Calculations on tetragonal PtPdFe$_3$ [I4mm, tetragonal] with HSE12 yield a density of states within about 0.4 eV of the Fermi level of 0.391 states/eV per atom, a spin polarisation near the Fermi level of -52.57 % and a largest spin moment on one atom of 3.402 μB.